Computed values

bare W(110), surface W atom (bonded to 10 W, and to 2 C of the adsorbate; level with the adsorbate-free surface's top heavy atom) beside reacted W(CO)6 (split into C5O5W (on W) and CO (on W)), coverage 0.88 per nm²
functional: PBEsol ΔSCF on r²SCAN+rVV10 geometries
remark: its lab check passed, but had no case like this; other products may be lower
EB(W 4f7/2) (EF = 0, calibrated to one experimental line): 31.05 eV
ΔEB(W 4f7/2) relative to the substrate line: -0.34 eV

metal-insulator-metal stack (monoclinic HfO2(010), W(110) electrodes, O excess of 5.6 atoms/nm²), mean line of the regular W atoms inside the electrode in a stack
functional: PBEsol ΔSCF on r²SCAN geometries
remark: one small model of the interface
EB(W 4f7/2) relative to EF, calibrated to one measured peak: 31.14 eV

a-Al2O3 between two W(110) contacts (6.2 extra O/nm²), W atom (bonded to 1 O at 2.11 Å and 10 W at 2.63 to 3.19 Å; in the electrode's outer plane) in a stack
functional: PBEsol ΔSCF on r²SCAN geometries
remark: atoms' shifts narrowly missed their lab check; one small model of the interface; the stack has a lower, rebuilt form
EB(W 4f7/2) relative to EF, calibrated to one measured peak: 31.19 eV
shift in W 4f binding energy from its average over the electrode's interior tungsten atoms: 0.04 eV
initial-state (IS) term of the W 4f core-level shift (CLS) with the mean line inside the electrode set to zero: 0.19 eV
final-state component of the W 4f CLS (vs. mean line in the electrode interior): -0.15 eV